DFT results

Crystal  Symmetry  System  Functional  Remark  Result
a-SiO2 with an OH site density of 4.1 sites/nm²  -  reaction O-H* + SiMe2Cl2 → O-SiMe2Cl* + HCl (SiMe2Cl2 = dichlorodimethylsilane), slab cell with a surface area of 1.45 nm²  r²SCAN+rVV10  this method missed its lab check on barriers; one patch of a glass that a learned potential made; the adsorbed and transition states count from slightly different forms of the surface; the reference surface relaxed to a lower form; the slab has a lower form  activation barrier (from the adsorbed state) 0.99 eV
gas-phase electron-impact dissociative ionization e + TaOF3 → TaOF2⁺ + F + 2e  -  -  B2GP-PLYP-D3(BJ)//ωB97X-D3(BJ)  not checked against measurements  thermochemical threshold energy at 0 K 15.47 eV
β-silicon nitride  -  V_N-Mg_Si, N site with Si coordination number 3 and average bond distance 1.73 Å, supercell moment 0 μB for charge +1, 1 μB for charge 0  r²SCAN + one-dimensional multiphonon theory with HSE06 coupling  a lower electronic state was found; one charge is never the lowest (negative U); the carrier changes its orbital on the way; from an extrapolated curve; other routes probably dominate; depends on where the coupling is taken; such values missed their lab check badly, and real capture can be far faster  direct multiphonon capture cross-section at 300 K (electron capture at charge +1) 5.3e-21 cm²
*COOH → *CO2 + *H on the Al/Ni-terminated NiAl(110) facet  -  -  RPBE//rev-vdW-DF2  not checked against measurements  reaction energy (each species adsorbed separately) -0.13 eV
V_O defect in the interface region of a-HfO2 on a-InGaZn4O7  -  mixed Ga/In/Zn coordination (1/1/2), 6.6 Å inside a-InGaZn4O7 from interface 2  TASK  one site in one model; one charge is only metastable; the glass itself may hold the carrier; a lower structure may be missing; the same calculation in HSE06 missed its lab check  transition level above valence band of amorphous InGaZn4O7 (+2/+1) 2.28 eV
Ge(100)-(2×1) with one OH and one H on each dimer (OH all on the same side of the row) and adsorbed CF2  -  molecularly adsorbed at 0.78 per nm²  r²SCAN+rVV10  at best metastable, as a reacted form is lower in r2SCAN+rVV10  deformation energy of the surface 0.04 eV; deformation energy of the adsorbate 0.00 eV; interaction energy of the deformed adsorbate and surface -0.51 eV; nonlocal dispersion term of the adsorption energy -0.13 eV; zero-point energy change on adsorption 0.04 eV; highest harmonic wavenumber of the adsorbate 1229 cm-1
rhodium metal (Rh)  Fm-3m  vacancy-mediated migration of Ir, on the Rh sublattice, in a pair with one Rh vacancy  optB86b-vdW on r²SCAN geometries  not checked against measurements  migration barrier (in all three dimensions) 2.27 eV; top of the highest hop in which the guest moves (above the lowest guest-vacancy pair) 2.27 eV; solute-vacancy binding energy (positive if they attract) 0.03 eV
gaseous Mo(C4H6)  -  name: (butadiene)molybdenum  ωB97M-V//ωB97X-D3(BJ)  a ground state's spin is unsure  Mo 4d share of the extra electron's orbital in the relaxed anion 48 %; Mo 5s share of the extra electron's orbital in the relaxed anion 20 %; C 2p share of the extra electron's orbital in the relaxed anion 18 %; share of the extra electron's orbital in the relaxed anion that lies outside the free atoms' occupied shells 11 %; root-mean-square radius of the extra electron's orbital in the relaxed anion 2.1 Å
Ga2O3 in the amorphous phase  -  O atom (bonded to 4 Ga; to 3 Ga without the defect; 3.77 Å from the defect) at an O vacancy holding one H (charge -1; as H on metal; the missing O was bonded to 4 Ga; nearest metals Ga at 1.2 Å, Ga at 1.5 Å, Ga at 3.2 Å, Ga at 3.4 Å and Ga at 3.4 Å)  HSE06 on r²SCAN geometries  such values missed their lab check; a learned potential made the glass; metals trap two of the electrons, and in HSE06 such forms are almost never as stable as charge +1  quadrupole coupling C_Q of ¹⁷O 2.87 MHz
CH3CHO(ads) on IrSi(011) (b < a < c setting) with outermost Si layer  -  -  r²SCAN+rVV10//rev-vdW-DF2  the same calculation in rev-vdW-DF2 missed its lab check on binding energies  harmonic free energy of adsorption at 10 Pa (200 °C) -0.58 eV; harmonic free energy of adsorption at 10 Pa (300 °C) -0.29 eV; harmonic free energy of adsorption at 10 Pa (400 °C) -0.01 eV
amorphous indium-zinc oxide (1:5 In:Zn)  -  Zn atom (bonded to 3 O; to 4 O without the defect; 3.06 Å from the defect) at an O vacancy holding one H (charge -1; as H on metal; the missing O was bonded to 1 In and 3 Zn; nearest metals Zn at 1.8 Å, Zn at 2.2 Å, In at 2.3 Å, Zn at 2.5 Å and Zn at 3.1 Å)  HSE06 on r²SCAN geometries  such values missed their lab check; a learned potential made the glass; it may ionize in a larger cell; metals trap two of the electrons, and in HSE06 such forms are almost never as stable as charge +1  quadrupole coupling C_Q of ⁶⁷Zn 44.2 MHz
the gas-phase reaction Co(dmae)3 → Co(dmae)2 + dmae  -  dmae: 2-dimethylaminoethoxo  PBE0-D3(BJ)  a ground state's spin is unsure  Co-O distance to the leaving ligand in the reactant 1.920 Å; Co-N distance to the leaving ligand in the reactant 4.355 Å; total Wiberg-Mayer bond order to the leaving ligand 0.46; relaxed force constant of the bond that breaks 161 N/m; Bader charge on the leaving ligand in the reactant -0.68 e; electronic dissociation energy to unrelaxed fragments 226 kJ/mol
surface reaction CH4(a) → CH3(a) + H(a) on Mo(110) at a pre-existing CH3 coverage of 7.1 nm⁻²  -  lateral cell area: 1.12 nm²  harmonic transition-state theory on RPBE//rev-vdW-DF2  the layer rearranges into a higher form than its reference, and a lower one may exist  log10 of the backward rate constant in s⁻¹ (300 °C, per site at unit coverages) 4.9; log10 of the reaction probability per collision from the gas (300 °C, if the layer doesn't block it) -18.3
Hf0.5Zr0.5O2:(Sc,Ta) in the polar Pca2₁ phase, on 3.12% and 3.12% of cation sites respectively  -  at zero stress, single quasirandom Hf15Zr15ScTaO64 supercell without domain walls, tensor axes: 1 long axis, 3 along P (P = 0 in fluorite)  DFT-r2SCAN  not checked against measurements  piezoelectric constant d33 -1.7 pm/V; piezoelectric constant d31 -4.2 pm/V; piezoelectric constant d32 -2.2 pm/V; piezoelectric constant d15 -3.8 pm/V; piezoelectric constant d24 7.4 pm/V; piezoelectric constant d33,f of a clamped film (along c) -3.52 pm/V
bare TiN(100)  -  C atom (bonded to H, 2 C and Ru, and to Ti of the surface) of intact adsorbed (benzene)(1,3-cyclohexadiene)ruthenium, coverage 0.86 per nm²  PBEsol ΔSCF on r²SCAN+rVV10 geometries  its lab check passed, but had no case like this; partly dissociated, with a bond stretched by over 18%  core-level C 1s binding energy (from the Fermi level, calibrated to one measured line) 285.03 eV
the reaction CH3* → CH2* + H* on Al-terminated RuAl(100)  -  -  rev-vdW-DF2  -  C-H distance in the transition state (breaking bond) 1.45 Å; magnitude of the transition state's imaginary frequency (rigid slab) 1394 cm-1; net Bader charge on the adsorbate in the transition state -1.24 e; zero-point correction to the forward barrier -0.17 eV